crystal, symmetry, theory, result
Li₂SnTeO₆, "Pnn2, no. 34", r²SCAN, ⟨q_Bader⟩(Li) 0.91 e; ⟨q_Bader⟩(Sn) 2.59 e; ⟨q_Bader⟩(Te) 3.44 e; ⟨q_Bader⟩(O) -1.31 e
NaScIn₂F₆, "R3m, no. 160", r²SCAN, ⟨q_Bader⟩(Na) 0.91 e; ⟨q_Bader⟩(Sc) 2.23 e; ⟨q_Bader⟩(In) 0.92 e; ⟨q_Bader⟩(F) -0.83 e